Calculated properties

| compound | symmetry | system | method | result |
|---|---|---|---|---|
| IrNi3Si8 | R-3m, no. 166 | +1.2% isotropic strain within the (0001) plane | rev-vdW-DF2 | calculated E_gap 0.00 eV |
| NbMoRu6 | P4/mmm, no. 123 | - | LAK | density of states within about 0.2 eV of the Fermi energy 0.976 states/eV per atom |